{"compound": "ScZn₂", "space_group": "P6/mmm", "method": "BEEF-vdW", "E_f [eV per atom]": -0.35}
{"compound": "InGaBi2", "space_group": "I-42d", "method": "GAM", "E_f [eV per atom]": 0.03}
{"compound": "YAgO2", "space_group": "P63/mmc", "method": "MACE-MPA-0 (machine-learned potential)", "E_f [eV per atom]": -2.40}
{"compound": "Ba2MgB2O6", "space_group": "C2/m", "method": "r²SCAN+D3(BJ)-ATM", "E_f [eV per atom]": -3.05}
{"compound": "AlPTeSe₃", "space_group": "P1", "method": "PBEsol+D3", "E_f [eV per atom]": -0.26}
{"compound": "ordered Ca₂AsBr₀.₅I₀.₅", "space_group": "R3̄m", "method": "mBEEF", "E_f [eV per atom]": -1.67}
{"compound": "LiPbP", "space_group": "P4/nmm", "method": "mBEEF", "E_f [eV per atom]": -0.30}
{"compound": "cesium telluride", "space_group": "Pnma", "method": "LDA", "E_f [eV per atom]": -1.20, "expt.": "formation enthalpy = -361.42 kJ/mol (solution calorimetry)"}